First-principles data

SnPb2Si13 [P-42m]; B1WC; calculated Eg 0.2 eV
InAl₄P₂As₃ [I4̄m2]; HSE06 hybrid DFT; calculated Eg 1.9 eV
V₃Mn₂ReCo₃Pt₃ [P1̄], (100) plane strained biaxially by +1.5%; DFT (PBEsol) (remark: doubtful); lattice constant a 5.146 angstrom; b lattice parameter 5.303 angstrom; cell parameter along the c axis 6.468 angstrom; theoretical density 13.17 g cm⁻³; average nearest-neighbour interatomic distance 2.566 angstrom; shortest Co nearest-neighbour distance 2.555 angstrom
Ba₂LaTaO₆ [R3̄], [11̄00] axis strained uniaxially by -0.75%; AM05; calculated min. direct gap 3.677 eV
NaHoS₂ [R3̄m]; r2SCAN meta-GGA (remark: not the ground state); calculated Eg 1.5 eV
cubic perovskite rubidium nickel fluoride; SevenNet-0 (machine-learned potential); Debye temperature derived from elastic moduli 360.6 K [observed: RbNiF3 (P63/mmc): Debye temperature 325 K (single crystal, calorimetric, low temperature, lattice part after subtracting calculated spin-wave specific heat, ac calorimetry)]
Fe₂NiSn₃ [Cmmm]; vdW-DF-cx; net spin moment 0.5 μB/atom
C16F8I2 [P21/c], at 8 GPa; HSE06+D3(BJ); calculated min. direct gap 2.603 eV; mh* (harmonic average over directions) 1.495 m₀
Hf2CoAl4 [Cm]; DFT-LDA (remark: doubtful: it includes the strain energy of another functional's geometry); formation energy -0.3 eV/atom
ordered Sn₀.₈Ge₀.₂Te [I4], (001) plane strained biaxially by +3%, remaining dimensions unchanged; PET-OMAD-S (machine-learned potential); strain energy 19.21 meV/atom; average of the two in-plane principal stresses (tension taken as positive) 3.182 GPa
Sr3Al2In4 [C2/m]; HISS; N(E) within ~0.2 eV of EF 0.292 states/eV per atom
tungsten mononitride (WN) [P6₃mc]; DFT-LDA; N(E) within ~0.4 eV of EF 0.385 states/eV per atom